At the DFT-r2SCAN level, anti-CdI2-type Ti2O shows a lattice constant a of 2.952 Å and a lattice constant c of 4.812 Å. Measurements on it find a = 2.959, c = 4.845 Å (hexagonal).
At the N12 level, Sc3As2Te (P63/mmc, No. 194) shows a density of states within about 0.4 eV of the Fermi level of 0.311 states/eV per atom.
At the HLE16 level, CuMnBiSe3 (P21/m, No. 11) (remark: not the ground state) shows an electron effective mass of 0.24 m_e.
At the rMS-RPBEl level, a (100)-oriented Rh3In surface (Pmmn, No. 59) (film thickness 4.5 Å) (remark: doubtful: it includes the strain energy of another functional's geometry) shows a surface energy of 1.3 J/m2.
At the DFT-HSE06 level, LaPt2Zn4 (P42/mnm) shows a calculated band gap of 0.0 eV.
According to DFT-PBEsol, a neutral Pb-on-Se antisite (next to 3 Ba, 2 Pb and 1 Sr) in Ba2SrPbSe4 (P2/m) (32-atom cell, from the pure elements) has a formation energy of 4.2 eV.
According to r2SCAN+D3(BJ)-ATM, a neutral Nb vacancy (site 5 of 7) in Nb13Rh3 (Amm2) (32-atom cell) has a density of states within about 0.4 eV of the Fermi level of 0.865 states/eV per atom.
According to DFT-PBEsol, a (100)-oriented MgPtIn surface (I4mm, No. 107) (film thickness 15.6 Å) has a surface energy of 1.3 J/m2.
According to DFT-HSE06, a (001)-oriented Na2HgF4 surface (C2/m, No. 12) (film thickness 15.3 Å) has a calculated smallest direct gap of 4.372 eV.
According to PET-MAD-S 1.6 (machine-learned potential), Ag5PdAl9 (R3) has a formation energy of -0.1 eV/atom.
According to DFT-r2SCAN, a (11-20)-oriented ordered Ta0.5Nb0.5C surface (R3m, No. 160) (film thickness 9.3 Å) has a work function of 3.9 eV.
According to DFT-r2SCAN, the (010) surface of KZrSe2F (P21/m) (7.7 Å film) has a surface energy of 0.5 J/m2.
At the DFT-r2SCAN level, a (100)-oriented MgZn2S2Te surface (Imm2, No. 44) (film thickness 4.0 Å) shows a calculated band gap of 2.5 eV.
At the HSE12s+SOC level, Ta3MoSi2 (Fmm2) shows a density of states within about 0.2 eV of the Fermi level of 0.568 states/eV per atom.
At the r2SCAN+D3(BJ) level, the point defect Nb_Ge in α-cristobalite GeO2 (1-in-8 replacement) shows a substitution energy of -1.0 eV.
At the DFT-r2SCAN level, Hf4Ir3RhAs4 (P-43m, No. 215) shows a density of 12.53 g/cm³, a mean distance to the nearest neighbour of 2.624 Å, a lattice constant a of 6.076 Å, a mean distance from Rh to its 8 nearest neighbours of 2.623 Å and a mean distance from Ir to its 8 nearest neighbours of 2.634 Å.
According to rVV10, the point defect Br_Te (site 3 of 5) in ordered Sb2Se0.5Te2.5 (Cm, No. 8) (1-in-15 replacement) (remark: doubtful) has a substitution energy of -0.8 eV.
At the DFT-HSE06 level, NiFe (P2/m) shows a density of states within about 0.4 eV of the Fermi level of 0.410 states/eV per atom, a spin polarisation near the Fermi level of -45.37 % and a largest spin moment on one atom of 3.156 μB. When Fe0.5Ni0.5 (alloy, Fm-3m) is measured, the ordered moment is 2.6 μB (for Fe, neutron diffraction and magnetometry).
At the r2SCAN-L level, the point defect V_Cu× in ScCu4ZnAl2 (P4/mmm, No. 123) (32-site supercell) shows a density of states within about 0.4 eV of the Fermi level of 0.370 states/eV per atom.
At the AM05 level, RuNi3Si4 (R3, No. 146) shows a density of states within about 0.4 eV of the Fermi level of 0.304 states/eV per atom.
According to DFT-HSE06, the point defect Mg_Ca in CaWO4 (C2/c, No. 15) (1-in-4 replacement) has a calculated widest gap near the Fermi level of 5.537 eV and a calculated gap between filled and empty levels of 5.537 eV.
According to MS-B86bl, RuFeP2 (Pmc21) has a volume of 12 Å³/atom.
At the DFT-PBEsol level, a (010)-oriented Pb4SnSSe4 surface (C2/m, No. 12) (film thickness 8.5 Å) shows an electron affinity of 3.7 eV.
At the DFT-PBEsol level, the point defect Co_Ni in NiCu3 (I4/mmm, No. 139) (1-in-8 replacement) (remark: doubtful) shows a net spin moment of the cell of 1.163 μB.